baddeleyite-type HfO2, substitutional Nb on the Hf site complexed with substitutional S on the O site (Nb_{Hf}–S_{O}), charge 0, spin 1/2, on the O site with 3 Hf at a mean 2.08 Å, about C1 symmetry, nucleus: Hf with 7 O at 2.04 to 2.25 Å, 3.35 Å from the atom with the most spin / r2SCAN on HSE06 geometries (remark: hardly checked against measurements for such a metal; the isotropic part lacks core polarization) / isotropic hyperfine coupling constant of ¹⁷⁷Hf 15.7 MHz / dipolar ¹⁷⁷Hf hyperfine coupling constant T (A∥ = a_iso + 2T) -0.37 MHz
Ga1 N1, substitutional Ag on the Ga site (Ag_{Ga}), charge +1, spin 3/2, about C3v symmetry, nucleus: Ga with 4 N at 1.93 to 1.96 Å, 3.24 Å from the atom with the most spin, mean of 3 alike / PBEsol on HSE06 geometries / ⁶⁹Ga quadrupole coupling constant 9.42 MHz / net spin within the atom's Voronoi cell 0.004 electrons
near-interface Ga dangling bond backed by three As, Al2O3 on In0.5Ga0.5As(110), 1.2 Å into the In0.5Ga0.5As from interface 1, the upper (110) face of In0.5Ga0.5As against Al2O3, total charge -1, reaction: Ga-H + H in a bond of the channel → bare Ga + H2 / r²SCAN (remark: one path at one site in one model; the bonds that change differ from those named; not checked against measurements) / energy of the initial state relative to the neutral dangling bond alone, H2 in the gas and an electron at the conduction edge of In0.5Ga0.5As 0.70 eV / energy of the transition state relative to the neutral dangling bond alone, H2 in the gas and an electron at the conduction edge of In0.5Ga0.5As 1.53 eV / energy of the final state relative to the neutral dangling bond alone, H2 in the gas and an electron at the conduction edge of In0.5Ga0.5As 0.63 eV
OsSi (space group Pm-3m), free-standing 0.87 nm diameter [111] nanowire, 24 atoms per repeat, as Os12Si12, 300 K, current along the wire / PBEsol on rescaled r2SCAN geometries (remark: not checked against measurements) / ballistic conductance at -0.2 eV relative to the Fermi level 8.95 G₀ / ballistic conductance at -0.1 eV relative to the Fermi level 8.36 G₀ / ballistic conductance at +0.1 eV relative to the Fermi level 5.01 G₀ / ballistic conductance at +0.2 eV relative to the Fermi level 4.42 G₀